With r2SCAN+rVV10 with HSE06 band edges, we obtain for AgGaSe2(110) covered by SrPd5(10-10) (remark: this method failed a lab check: a barrier's change between two metals on one substrate) an n-type barrier height of 0.306 eV and a p-type barrier height of 1.08 eV.

Calculations on Ba2PCl(10-14) covered by RuAl(100) with r2SCAN+rVV10 with HSE06 band edges (remark: this method failed a lab check: a barrier's change between two metals on one substrate) yield an n-type barrier height of 0.141 eV and a p-type barrier height of 1.67 eV.

With r2SCAN+rVV10 with HSE06 band edges, we obtain for RbLuS2(0001) covered by Ta3Al2C(110) (remark: this method failed a lab check: a barrier's change between two metals on one substrate) an n-type barrier height of 2.97 eV and a p-type barrier height of 0.266 eV.

With r2SCAN+rVV10 with HSE06 band edges, we obtain for Fm-3m Pt(111) on Pnma CaH2(100) (remark: this method failed a lab check: a barrier's change between two metals on one substrate) an n-type barrier height of 1.73 eV and a p-type barrier height of 2.40 eV.

With r2SCAN+rVV10 with HSE06 band edges, we obtain for Fm-3m TiC(100) on R-3m SrZrN2(10-14) (remark: this method failed a lab check: a barrier's change between two metals on one substrate) an n-type barrier height of 0.561 eV and a p-type barrier height of 0.586 eV.

With r2SCAN with HSE06 band edges, we obtain for Tm on CdTe(110) (remark: this method failed a lab check: a barrier's change between two contacts on one III–V crystal; this method failed a lab check: a barrier's change between two nitrides or other such compounds on Si or Ge; 4f levels left out) an n-type barrier height of -0.345 eV and a p-type barrier height of 1.59 eV.

With r2SCAN+rVV10 with HSE06 band edges, we obtain for Ca4Sb2O(001) covered by ZrSi2(010) (remark: this method failed a lab check: a barrier's change between two metals on one substrate) an n-type barrier height of 0.195 eV and a p-type barrier height of 1.17 eV.

With r2SCAN+rVV10 with HSE06 band edges, we obtain for Fm-3m Ag(110) on I4/mmm OsAl2(110), fit 3 (remark: this method failed a lab check: a barrier's change between two metals on one substrate) an n-type barrier height of 1.08 eV and a p-type barrier height of -0.0456 eV.

Calculations on the Cd(0001)/SrMoO4(001) (scheelite structure) interface with r2SCAN+rVV10 with HSE06 band edges yield an n-type barrier height of 0.823 eV.

With r2SCAN+rVV10 with HSE06 band edges, we obtain for Im-3m Ta(110) on P-1 Mg2V2O7(001) (remark: this method failed a lab check: a barrier's change between two metals on one substrate) an n-type barrier height of 0.338 eV and a p-type barrier height of 3.88 eV.

With r2SCAN with HSE06 band edges, we obtain for a film of LaSi on ZnTe(001) (remark: this method failed a lab check: a barrier's change between two contacts on one III–V crystal; this method failed a lab check: a barrier's change between two nitrides or other such compounds on Si or Ge) an n-type barrier height of 0.916 eV and a p-type barrier height of 1.04 eV.

Calculations on Bi2Se3O10(11-1) covered by LiPb(10-11) with r2SCAN+rVV10 with HSE06 band edges (remark: this method failed a lab check: a barrier's change between two metals on one substrate) yield an n-type barrier height of 0.135 eV and a p-type barrier height of 4.56 eV.